DFT results

Calculations on an O atom (bonded to 1 In, 1 Ga and 2 Zn at 1.94 to 2.21 Å) in InGaZnO$_4$ (amorphous) (defect-free, melt-quenched sample 6) with r2SCAN with semicore states (remark: such values missed their lab check; a learned potential made the glass) yield a quadrupole coupling C_Q of ¹⁷O of -3.32 MHz.